Calculated properties

OsO2F4 (space group P61), +0.5% biaxial strain in the (0001) plane | HSE06+D3(BJ) | mean electron mass 4.57 m_e
Cs2TiF2I4 (space group C2/m) | DFT (PBEsol) (remark: doubtful) | mean electron mass 1.52 m_e
Cd6SSeTe4 (space group Cm) | DFT (PBEsol) | mean electron mass 0.10 m_e
Ag3TeS3F (space group R3m) | sX-LDA | mean electron mass 0.44 m_e
BaBi2HfO6 (space group R3) | DFT (PBEsol) | mean electron mass 0.85 m_e
Cs2CoSeSF (space group Cm), +2% [11-20] uniaxial strain | r2SCAN+rVV10 (remark: doubtful) | mean electron mass 0.90 m_e
NaBa2Sr2B3N6 (space group Fmmm) | HSE12 | mean electron mass 0.38 m_e
LiTiIrSn (space group F-43m) | hybrid DFT (HSE06) (remark: doubtful) | mean electron mass 1.45 m_e